The reaction N-H* + HfCl4 → N-HfCl3* + HCl at a full inhibitor layer of acetylacetone (enol) (bound by Hacac + NH2* → C5H7O2* + NH3; 3.4 per nm²), less one molecule per cell, on a-Si3N4 surface bearing 4.3 NH2 groups and 4.3 NH groups per nm² (1.16 nm² slab cell, gas phase at 10 Pa) was studied in transition-state theory on HSE06-D3(BJ)//r2SCAN+rVV10 (remark: not checked against measurements; from a constrained structure, not a true saddle; its edge-sharing tetrahedra may be unusually reactive; one patch of a glass that a learned potential made; the separated products may be too high; the slab has a lower form; with estimated vibrations), where its log10 of the net rate per site in s⁻¹, ignoring competing reactions (150 °C) equals -6.3, its log10 of the net rate per site in s⁻¹, ignoring competing reactions (250 °C) equals -2.2 and its log10 of the net rate per site in s⁻¹, ignoring competing reactions (350 °C) equals -1.3. Within transition-state theory on optB88-vdW//r2SCAN+rVV10, the reaction [C11H19O2]* + HfCp(NMe2)3 → NMe2* + [C11H19O2]Hf(C5H5)(NMe2)2 (HfCp(NMe2)3 = (cyclopentadienyl)tris(dimethylamido)hafnium) at a full inhibitor layer of 2,2,6,6-tetramethyl-3,5-heptanedione (enol) (bound by Hthd + OH* → C11H19O2* + H2O; 1.4 per nm²) on a-SiO2 (4.1 OH/nm²) (1.45 nm² slab cell, gas phase at 10 Pa) (remark: not checked against measurements; from a constrained structure, not a true saddle; one patch of a glass that a learned potential made; the final products' energy is unknown; the reference layer relaxed to a lower form; the slab has a lower form; with estimated vibrations) is found to have a log10 of the net rate per site in s⁻¹, ignoring competing reactions (150 °C) of -43.6, a log10 of the net rate per site in s⁻¹, ignoring competing reactions (250 °C) of -36.4 and a log10 of the net rate per site in s⁻¹, ignoring competing reactions (350 °C) of -31.5.